Calculated properties

We ran r²SCAN+U on Mn3V(PO4)4 [Pm] and found that its effective DOS Nv (T = 300 K) is 4.3e+20 cm^-3, its VB1–VB2 splitting in the spin channel of the VBM is 0.02 eV and its energy separation between the spin-up and spin-down valence-band maxima is 1.01 eV.
When VP2O7 [P-1] is calculated with r²SCAN+U, the effective DOS Nv (T = 300 K) is 4.3e+20 cm^-3, the VB1–VB2 splitting in the spin channel of the VBM is 0.06 eV and the energy separation between the spin-up and spin-down valence-band maxima is 1.23 eV.
We ran r²SCAN on NaLiPuO3 [P21/m] and found that its effective DOS Nv (T = 300 K) is 3e+20 cm^-3, its VB1–VB2 splitting in the spin channel of the VBM is 0.19 eV and its energy separation between the spin-up and spin-down valence-band maxima is 2.09 eV.
When Y2Co(SO4)2(TeO3)2 [P-1] is calculated with r²SCAN+U, the effective DOS Nv (T = 300 K) is 5.3e+20 cm^-3, the VB1–VB2 splitting in the spin channel of the VBM is 0.07 eV and the energy separation between the spin-up and spin-down valence-band maxima is 0.04 eV.